First-principles data

| Compound | Symmetry | Case | Theory | E<sub>surf</sub> [J m⁻²] |
|---|---|---|---|---|
| Be<sub>5</sub>CN<sub>2</sub> | R-3m, no. 166 | (0001)-oriented surface | r2SCAN | 0.96 |